First-principles data

Q: What does r2SCAN give for tetragonal Sr2ZrIrO6 [I4/m, tetragonal]?
A: The imaginary part of the interband dielectric function at 0.5 eV is 1.2, the imaginary part of the interband dielectric function at 0.75 eV is 0.26, the imaginary part of the interband dielectric function at 1 eV is 0.08, the imaginary part of the interband dielectric function at 1.25 eV is 0.02, the imaginary part of the interband dielectric function at 1.5 eV is 0.00 and the imaginary part of the interband dielectric function at 2 eV is 0.00.

Q: What does r2SCAN+rVV10 give for orthorhombic Sr3Pd4Sb4 [Immm, orthorhombic]?
A: The imaginary part of the interband dielectric function at 3 eV is 8.0 and the imaginary part of the interband dielectric function at 5 eV is 6.8.

Task: estimate the r2SCAN+rVV10 result for MnGeON [P4/nmm].
Answer: imaginary part of the interband dielectric function at 3 eV 7.6 and imaginary part of the interband dielectric function at 5 eV 5.4

Task: estimate the r2SCAN result for tetragonal La2Pd2Pb [P4/mbm, tetragonal].
Answer: imaginary part of the interband dielectric function at 3 eV 14 and imaginary part of the interband dielectric function at 5 eV 7.3

Q: What does r2SCAN give for tetragonal LaCu6Ge2 [P4/mmm, tetragonal]?
A: The imaginary part of the interband dielectric function at 0.5 eV is 72, the imaginary part of the interband dielectric function at 0.75 eV is 43, the imaginary part of the interband dielectric function at 1 eV is 27, the imaginary part of the interband dielectric function at 1.25 eV is 23, the imaginary part of the interband dielectric function at 1.5 eV is 20 and the imaginary part of the interband dielectric function at 2 eV is 17.

Q: What does r2SCAN give for Sc4InGaC2 [P-6m2]?
A: The imaginary part of the interband dielectric function at 0.5 eV is 15, the imaginary part of the interband dielectric function at 0.75 eV is 21, the imaginary part of the interband dielectric function at 1 eV is 26, the imaginary part of the interband dielectric function at 1.25 eV is 19, the imaginary part of the interband dielectric function at 1.5 eV is 15 and the imaginary part of the interband dielectric function at 2 eV is 12.

Q: What does r2SCAN+rVV10 give for tetragonal La2SnSb4 [P-4m2, tetragonal]?
A: The imaginary part of the interband dielectric function at 3 eV is 16 and the imaginary part of the interband dielectric function at 5 eV is 9.3.

Q: What does r2SCAN give for monoclinic Mg2Rh3Ga2 [C2/m, monoclinic]?
A: The imaginary part of the interband dielectric function at 0.5 eV is 44, the imaginary part of the interband dielectric function at 0.75 eV is 34, the imaginary part of the interband dielectric function at 1 eV is 30, the imaginary part of the interband dielectric function at 1.25 eV is 24, the imaginary part of the interband dielectric function at 1.5 eV is 20 and the imaginary part of the interband dielectric function at 2 eV is 17.

Task: estimate the r2SCAN result for rhombohedral CaNiCu2 [R3m, rhombohedral].
Answer: imaginary part of the interband dielectric function at 3 eV 7.1 and imaginary part of the interband dielectric function at 5 eV 3.6

Task: estimate the r2SCAN result for Co2Ni5Cu [Immm].
Answer: imaginary part of the interband dielectric function at 0.5 eV 82, imaginary part of the interband dielectric function at 0.75 eV 57, imaginary part of the interband dielectric function at 1 eV 49, imaginary part of the interband dielectric function at 1.25 eV 39, imaginary part of the interband dielectric function at 1.5 eV 34 and imaginary part of the interband dielectric function at 2 eV 24

Q: What does r2SCAN give for rhombohedral Sc4Pd2PtAu [R-3m, rhombohedral]?
A: The imaginary part of the interband dielectric function at 3 eV is 4.3 and the imaginary part of the interband dielectric function at 5 eV is 13.

Task: estimate the r2SCAN result for tetragonal Ca2Zn7In [P-4m2, tetragonal].
Answer: imaginary part of the interband dielectric function at 3 eV 9.2 and imaginary part of the interband dielectric function at 5 eV 4.5

Q: What does r2SCAN give for cubic EuPt4Ag [F-43m, cubic]?
A: The imaginary part of the interband dielectric function at 3 eV is 12 and the imaginary part of the interband dielectric function at 5 eV is 6.1.

Task: estimate the r2SCAN result for tetragonal Ti2NbIn [P4/mmm, tetragonal].
Answer: imaginary part of the interband dielectric function at 3 eV 18 and imaginary part of the interband dielectric function at 5 eV 13

Task: estimate the r2SCAN result for orthorhombic Zr2IrPd [Amm2, orthorhombic].
Answer: imaginary part of the interband dielectric function at 3 eV 16 and imaginary part of the interband dielectric function at 5 eV 12

Q: What does r2SCAN give for Ca2MgSbN [P4/mmm]?
A: The imaginary part of the interband dielectric function at 0.5 eV is 4.1, the imaginary part of the interband dielectric function at 0.75 eV is 3.5, the imaginary part of the interband dielectric function at 1 eV is 3.1, the imaginary part of the interband dielectric function at 1.25 eV is 2.9, the imaginary part of the interband dielectric function at 1.5 eV is 2.9 and the imaginary part of the interband dielectric function at 2 eV is 3.3.